First-principles data

According to PBE, tetragonal NbRu (+1% uniaxial strain along [110], other dimensions held) has an electronic density of states near the Fermi level (within about 0.2 eV) of 1.176 states/eV per atom, an average v_F of 4.579 10⁵ m/s, an E(ε) − E(0) of 1.621 meV atom⁻¹ and a uniaxial stress (tension positive) of 2.989 GPa.

According to r2SCAN, Ga3AlN3Sb [P3m1] has an electronic density of states near the Fermi level (within about 0.2 eV) of 0.137 states/eV per atom.

At the PBE level, Co2Ni2GeSi3 [Pm] (-4.5% biaxial strain in the (100) plane, other dimensions held) shows an electronic density of states near the Fermi level (within about 0.2 eV) of 0.316 states/eV per atom.

According to PBEsol, Sc2YN3 [I4/mmm] (+0.8% biaxial strain in the (001) plane) has an electronic density of states near the Fermi level (within about 0.2 eV) of 0.024 states/eV per atom, an E(ε) − E(0) of 1.912 meV atom⁻¹ and an average in-plane stress (tensile positive) of 3.269 GPa.

At the r2SCAN level, CsCl-type ScCd shows an electronic density of states near the Fermi level (within about 0.2 eV) of 0.827 states/eV per atom, an average v_F of 4.171 10⁵ m/s, a G_H of 37.09 GPa, a polycrystalline Young's modulus (Hill) of 95.32 GPa, a C11 of 95.67 GPa and a C12 of 63.03 GPa.

According to PBEsol, Ga2Al2N3As [P3m1] (on the lattice of Ga2Al2N3P) has an electronic density of states near the Fermi level (within about 0.2 eV) of 0.133 states/eV per atom.

At the LDA level, B2 CoAl [Pm-3m] (at 20 GPa) shows an electronic density of states near the Fermi level (within about 0.2 eV) of 0.338 states/eV per atom and an average v_F of 3.740 10⁵ m/s.

According to WC, InBi [P4/nmm] has an electronic density of states near the Fermi level (within about 0.2 eV) of 0.284 states/eV per atom, a G_H of 16.69 GPa, a polycrystalline Young's modulus (Hill) of 43.94 GPa, a C11 of 61.69 GPa, a C12 of 41.72 GPa and a C13 of 31.40 GPa.